DFT results

NbMoSn4 (I4/mcm, No. 140), antimony atom occupying a tin lattice site, 1 out of 16; rev-vdW-DF2 (remark: doubtful: it includes the strain energy of another functional's geometry); substitution energy -0.13 eV
Ba4TiSn3S12 (I4mm, No. 107); PBEsol; calculated band gap 0.00 eV
(111)-oriented Rb2ReI6 surface (Fm-3m, No. 225), d_slab = 13.0 Å; LDA (remark: not the ground state); ionization energy 5.45 eV
ordered InP0.5Sb0.5 (I-42d, No. 122); HSE06; volume 30.0 Å³ per atom
BiTaO4 (P-1, No. 2), ruthenium atom occupying a tantalum lattice site (site 1 of 2), 1 out of 4; HSE06; substitution energy 7.61 eV
La5Ru2Ga (Fmmm, No. 69), lead atom occupying a gallium lattice site, 1 out of 4; HSE06 (remark: doubtful: the cells may differ in a second way, such as a distortion that only some of them made, so their differences needn't come from the stated change); substitution energy -0.70 eV
Nb2CrMn (Fm-3m, No. 225); PET-OMat-S (machine-learned potential); volume 14.7 Å³ per atom
Mg2ZnGa9 (P4/mmm, No. 123), neutral hydrogen at an interstitial site, relative to the pure elements, supercell of 24 atoms; HSE06 (remark: doubtful: it includes the strain energy of another functional's geometry); formation energy 0.77 eV
Ge2C3 (Cm, No. 8); PBEsol; volume 10.7 Å³ per atom
(100)-oriented Sc2SbSe surface (Pnma, No. 62), d_slab = 10.2 Å; r2SCAN; mean distance to the nearest neighbour 2.674 Å; distance between the film's outermost nuclei 9.248 Å; shortest distance between two atoms 2.516 Å
(100)-oriented ordered Sn0.5Ge0.5O2 surface (I41md, No. 109), d_slab = 9.8 Å; optB88-vdW; surface energy 1.14 J/m²
ZnAl2Se4 (I41/amd), Te substituting for Se, 1 in 32; MACE-MPA-0 (machine-learned potential); substitution energy 0.95 eV
CuIn2PSe2 (I-4m2), (100) surface, 4.1 Å film; PBEsol; surface energy 0.43 J/m²
Sr2MgGa7 (P-4m2, No. 115), neutral gallium vacancy (site 2 of 5), 30-atom supercell; r2SCAN; mean outward shift of the defect site's first shell of neighbours -0.004 Å; largest shift of a host atom 0.069 Å
SrNiSi3 (I4mm), (100) surface, 12.4 Å film; r2SCAN; mean distance to the nearest neighbour 2.466 Å; distance between the film's outermost nuclei 10.70 Å; shortest distance between two atoms 2.210 Å
TiSiGe (P2/c, No. 13); PET-MAD-S 1.6 (machine-learned potential); formation energy -0.45 eV per atom
CaPd2Sb (Pnma), (001) surface, 9.1 Å film; PBEsol; work function 3.94 eV
Sc3Ti5N8 (R-3m, No. 166); PET-MAD-S 1.6 (machine-learned potential); bulk modulus 243 GPa
(110)-oriented CoPtCuAl5 surface (P4mm, No. 99), d_slab = 4.0 Å; HSE12s (remark: doubtful: it includes the strain energy of another functional's geometry); surface energy 1.28 J/m²
KBr3 (P-1, No. 2); N12-SX; calculated smallest direct gap 2.358 eV
Ga2S2Te (I41md), Sn substituting for Te, 1 in 6; r2SCAN; substitution energy 1.96 eV
ordered W0.5Mo0.5S2 (Pc, No. 7); PET-MAD-S 1.6+D3(BJ) (machine-learned potential); volume 17.8 Å³ per atom
Bi5SbS4Te5 (Cm, No. 8); r2SCAN+D3(BJ); calculated band gap 0.93 eV
(010)-oriented Y5ZrSb6 surface (C2/m, No. 12), d_slab = 6.4 Å; rev-vdW-DF2 (remark: doubtful: it includes the strain energy of another functional's geometry); surface energy 1.25 J/m²